DFT results

| Compound | Theory | Remark | Bond dissociation energy at 0 K [eV] |
|---|---|---|---|
| gas-phase dissociation MoMeCl → MoCl + CH3 | r2SCAN-D4//ωB97X-D3(BJ) | not checked against measurements | 2.22 |
| the gas-phase dissociation TeH(OMe) → TeH + OCH3 | CCSD(T)//ωB97X-D3(BJ) | not checked against measurements | 2.07 |